Simulation summary

Crystal	Symmetry	System	Theory	Remark	Result
tetragonal Al2SiTe	I-42d, #122	-	r2SCAN meta-GGA	without LO-TO splitting	maximum zone-center phonon frequency (no LO-TO splitting) 470 cm-1
Fr3Cs3H2Br4	C2/m	-	PET-MAD-S 1.6 (machine-learned potential)	-	formation energy -1.42 eV/atom
rhombohedral NiAlPSe	R3m, #160	-	r2SCAN meta-GGA	without LO-TO splitting	maximum zone-center phonon frequency (no LO-TO splitting) 452 cm-1
Rb2NaTa3O9	P-3m1	-	MACE-MPA-0+D3(BJ) (machine-learned potential)	-	lowest zone-center optical phonon frequency (negative if imaginary) -41.51 cm-1
hexagonal F	P63/m, #176	at 1 GPa	PBEsol+D3(BJ)	-	mean atomic volume 14.7 Å3/atom
monoclinic HfCl2Br2	P2/c, #13	-	HSE06+D3	-	mean atomic volume 31.9 Å3/atom
tetragonal Sb3O4Br	P4/mmm, #123	-	MACE-MPA-0 (machine-learned potential)	-	formation energy -1.30 eV/atom
Y2ZnGeN4	I-4	-	r2SCAN meta-GGA	-	calculated direct band gap 2.658 eV